## Al (aluminium) [Fm-3m, No. 225], ε_biax = -0.75% in the (001) plane
PBEsol results
in-plane ρ0 × λ (⊥ c): 5.037 10⁻¹⁶ Ω m²
c-axis resistivity scaling figure of merit (ρ0λ): 4.944 10⁻¹⁶ Ω m²

## PtAl [I41/amd, No. 141]
PBEsol results
in-plane ρ0 × λ (⊥ c): 12.20 10⁻¹⁶ Ω m²
c-axis resistivity scaling figure of merit (ρ0λ): 21.17 10⁻¹⁶ Ω m²

## HfZr2CN2 [P3m1]
PBEsol results
in-plane ρ0 × λ (⊥ c): 8.575 10⁻¹⁶ Ω m²
c-axis resistivity scaling figure of merit (ρ0λ): 9.264 10⁻¹⁶ Ω m²
Poisson's ratio νH in the Hill approximation: 0.222
longitudinal sound velocity vl (polycrystalline): 7.347 km s⁻¹
polycrystalline shear wave velocity: 4.393 km s⁻¹
Debye temperature derived from elastic moduli: 632.5 K

## face-centered tetragonal indium metal, ε_biax = +0.5% in the (001) plane
PBEsol results
in-plane ρ0 × λ (⊥ c): 6.726 10⁻¹⁶ Ω m²
c-axis resistivity scaling figure of merit (ρ0λ): 7.478 10⁻¹⁶ Ω m²
E_strained − E_unstrained: -0.021 meV per atom
average in-plane stress (tensile positive): 0.185 GPa

## PtNiAl3 [P3m1, No. 156]
PBEsol results
in-plane ρ0 × λ (⊥ c): 13.42 10⁻¹⁶ Ω m²
c-axis resistivity scaling figure of merit (ρ0λ): 23.64 10⁻¹⁶ Ω m²
Poisson's ratio νH in the Hill approximation: 0.272
longitudinal sound velocity vl (polycrystalline): 5.871 km s⁻¹
polycrystalline shear wave velocity: 3.288 km s⁻¹
Debye temperature derived from elastic moduli: 444.4 K

## hcp Cd [P63/mmc]
PBEsol results
in-plane ρ0 × λ (⊥ c): 13.20 10⁻¹⁶ Ω m²
c-axis resistivity scaling figure of merit (ρ0λ): 10.54 10⁻¹⁶ Ω m²

## TaVW2 [P4/mmm, No. 123], constrained to the TaNbW2 lattice
r2SCAN results
in-plane ρ0 × λ (⊥ c): 6.256 10⁻¹⁶ Ω m²
c-axis resistivity scaling figure of merit (ρ0λ): 6.258 10⁻¹⁶ Ω m²

## bcc molybdenum, +3% [111] uniaxial strain
revPBE results
in-plane ρ0 × λ (⊥ c): 6.303 10⁻¹⁶ Ω m²
c-axis resistivity scaling figure of merit (ρ0λ): 6.138 10⁻¹⁶ Ω m²
E_strained − E_unstrained: 10.77 meV per atom
uniaxial stress (tension positive): 6.473 GPa

## Y2C (yttrium hypocarbide) [R-3m, No. 166], ε_biax = -1% in the (0001) plane
r2SCAN results
in-plane ρ0 × λ (⊥ c): 15.95 10⁻¹⁶ Ω m²
c-axis resistivity scaling figure of merit (ρ0λ): 45.88 10⁻¹⁶ Ω m²
E_strained − E_unstrained: 2.651 meV per atom
average in-plane stress (tensile positive): -1.970 GPa

## TiTa2Ru3 [P4/mmm, No. 123]
PBEsol results
in-plane ρ0 × λ (⊥ c): 8.568 10⁻¹⁶ Ω m²
c-axis resistivity scaling figure of merit (ρ0λ): 6.103 10⁻¹⁶ Ω m²
Poisson's ratio νH in the Hill approximation: 0.344
longitudinal sound velocity vl (polycrystalline): 5.377 km s⁻¹
polycrystalline shear wave velocity: 2.623 km s⁻¹
Debye temperature derived from elastic moduli: 355.7 K

## TiTaC [P3m1, No. 156]
PBEsol results
in-plane ρ0 × λ (⊥ c): 7.982 10⁻¹⁶ Ω m²
c-axis resistivity scaling figure of merit (ρ0λ): 8.008 10⁻¹⁶ Ω m²

## 3R-calcium disilicide
PBEsol results
in-plane ρ0 × λ (⊥ c): 38.29 10⁻¹⁶ Ω m²
c-axis resistivity scaling figure of merit (ρ0λ): 33.95 10⁻¹⁶ Ω m²

## purple plague (gold dialuminide), ε_biax = -1% in the (001) plane
PBEsol results
in-plane ρ0 × λ (⊥ c): 10.17 10⁻¹⁶ Ω m²
c-axis resistivity scaling figure of merit (ρ0λ): 9.547 10⁻¹⁶ Ω m²
E_strained − E_unstrained: 1.261 meV per atom
average in-plane stress (tensile positive): -1.147 GPa

## fcc iridium [Fm-3m, No. 225], ε_biax = -3% in the (001) plane
optB88-vdW results
in-plane ρ0 × λ (⊥ c): 3.804 10⁻¹⁶ Ω m²
c-axis resistivity scaling figure of merit (ρ0λ): 3.257 10⁻¹⁶ Ω m²
E_strained − E_unstrained: 52.55 meV per atom
average in-plane stress (tensile positive): -20.37 GPa

## ZrTaC2 [P4/mmm, No. 123]
PBEsol results
in-plane ρ0 × λ (⊥ c): 10.02 10⁻¹⁶ Ω m²
c-axis resistivity scaling figure of merit (ρ0λ): 9.336 10⁻¹⁶ Ω m²

## L12 PtCu3, +1.2% [001] uniaxial strain
PBEsol results
in-plane ρ0 × λ (⊥ c): 8.423 10⁻¹⁶ Ω m²
c-axis resistivity scaling figure of merit (ρ0λ): 8.847 10⁻¹⁶ Ω m²
E_strained − E_unstrained: 0.522 meV per atom
uniaxial stress (tension positive): 1.245 GPa

## HfRuPtSi2 [I-4m2]
PBEsol results
in-plane ρ0 × λ (⊥ c): 16.22 10⁻¹⁶ Ω m²
c-axis resistivity scaling figure of merit (ρ0λ): 9.451 10⁻¹⁶ Ω m²
Poisson's ratio νH in the Hill approximation: 0.306
longitudinal sound velocity vl (polycrystalline): 5.425 km s⁻¹
polycrystalline shear wave velocity: 2.865 km s⁻¹
Debye temperature derived from elastic moduli: 384.8 K

## γ-titanium monoaluminide, ε_biax = +1.5% in the (001) plane
PBEsol results
in-plane ρ0 × λ (⊥ c): 8.182 10⁻¹⁶ Ω m²
c-axis resistivity scaling figure of merit (ρ0λ): 10.47 10⁻¹⁶ Ω m²
E_strained − E_unstrained: 4.130 meV per atom
average in-plane stress (tensile positive): 2.449 GPa

## HfZrN2 [R3m]
r2SCAN results
in-plane ρ0 × λ (⊥ c): 12.65 10⁻¹⁶ Ω m²
c-axis resistivity scaling figure of merit (ρ0λ): 12.93 10⁻¹⁶ Ω m²

## Mo2TaC2N [P-3m1]
r2SCAN results
in-plane ρ0 × λ (⊥ c): 6.398 10⁻¹⁶ Ω m²
c-axis resistivity scaling figure of merit (ρ0λ): 15.93 10⁻¹⁶ Ω m²
Poisson's ratio νH in the Hill approximation: 0.306
longitudinal sound velocity vl (polycrystalline): 7.041 km s⁻¹
polycrystalline shear wave velocity: 3.719 km s⁻¹
Debye temperature derived from elastic moduli: 564.2 K

## AlB2-type magnesium diboride, at p = 5 GPa
r2SCAN results
in-plane ρ0 × λ (⊥ c): 8.493 10⁻¹⁶ Ω m²
c-axis resistivity scaling figure of merit (ρ0λ): 10.65 10⁻¹⁶ Ω m²

## TiMo2 [I4/mmm, No. 139], constrained to the WMo2 lattice
r2SCAN results
in-plane ρ0 × λ (⊥ c): 6.196 10⁻¹⁶ Ω m²
c-axis resistivity scaling figure of merit (ρ0λ): 13.81 10⁻¹⁶ Ω m²

## B2 cobalt monoaluminide, (001)-plane biaxial strain: -1.5%, cell clamped out of plane
rVV10 results
in-plane ρ0 × λ (⊥ c): 18.07 10⁻¹⁶ Ω m²
c-axis resistivity scaling figure of merit (ρ0λ): 15.02 10⁻¹⁶ Ω m²
E_strained − E_unstrained: 7.102 meV per atom
average in-plane stress (tensile positive): -6.637 GPa

## TiTaC2 [P4/mmm, No. 123]
PBEsol results
in-plane ρ0 × λ (⊥ c): 9.307 10⁻¹⁶ Ω m²
c-axis resistivity scaling figure of merit (ρ0λ): 9.368 10⁻¹⁶ Ω m²

## Ta [Im-3m], +1% biaxial strain in the (001) plane
PBEsol results
in-plane ρ0 × λ (⊥ c): 4.238 10⁻¹⁶ Ω m²
c-axis resistivity scaling figure of merit (ρ0λ): 4.022 10⁻¹⁶ Ω m²
E_strained − E_unstrained: 2.848 meV per atom
average in-plane stress (tensile positive): 2.571 GPa

## fcc copper, uniaxial [111] strain of +3%, laterally clamped
PBEsol results
in-plane ρ0 × λ (⊥ c): 6.644 10⁻¹⁶ Ω m²
c-axis resistivity scaling figure of merit (ρ0λ): 6.710 10⁻¹⁶ Ω m²
E_strained − E_unstrained: 8.044 meV per atom
uniaxial stress (tension positive): 7.499 GPa

## Hf2Pd [I4/mmm]
r2SCAN results
in-plane ρ0 × λ (⊥ c): 12.06 10⁻¹⁶ Ω m²
c-axis resistivity scaling figure of merit (ρ0λ): 12.23 10⁻¹⁶ Ω m²

## TaRhCoAl [P4mm, No. 99]
PBE results
in-plane ρ0 × λ (⊥ c): 9.162 10⁻¹⁶ Ω m²
c-axis resistivity scaling figure of merit (ρ0λ): 9.481 10⁻¹⁶ Ω m²

## HfNb2CN2 [P-3m1, No. 164]
r2SCAN results
in-plane ρ0 × λ (⊥ c): 7.493 10⁻¹⁶ Ω m²
c-axis resistivity scaling figure of merit (ρ0λ): 10.02 10⁻¹⁶ Ω m²
Poisson's ratio νH in the Hill approximation: 0.249
longitudinal sound velocity vl (polycrystalline): 7.111 km s⁻¹
polycrystalline shear wave velocity: 4.114 km s⁻¹
Debye temperature derived from elastic moduli: 606.2 K

## NiSi2 (nickel disilicide) [Fm-3m, No. 225], uniaxial [001] strain of -2.25%, laterally clamped
PBEsol results
in-plane ρ0 × λ (⊥ c): 12.77 10⁻¹⁶ Ω m²
c-axis resistivity scaling figure of merit (ρ0λ): 14.56 10⁻¹⁶ Ω m²
E_strained − E_unstrained: 4.205 meV per atom
uniaxial stress (tension positive): -4.705 GPa

## Ti2VCN2 [P3m1]
PBEsol results
in-plane ρ0 × λ (⊥ c): 8.705 10⁻¹⁶ Ω m²
c-axis resistivity scaling figure of merit (ρ0λ): 9.762 10⁻¹⁶ Ω m²
Poisson's ratio νH in the Hill approximation: 0.221
longitudinal sound velocity vl (polycrystalline): 10.14 km s⁻¹
polycrystalline shear wave velocity: 6.067 km s⁻¹
Debye temperature derived from elastic moduli: 955.7 K

## AuCu3-type YIn3 [Pm-3m, No. 221], ε_biax = +0.5% in the (001) plane
PBEsol results
in-plane ρ0 × λ (⊥ c): 11.41 10⁻¹⁶ Ω m²
c-axis resistivity scaling figure of merit (ρ0λ): 10.18 10⁻¹⁶ Ω m²
E_strained − E_unstrained: 0.487 meV per atom
average in-plane stress (tensile positive): 0.647 GPa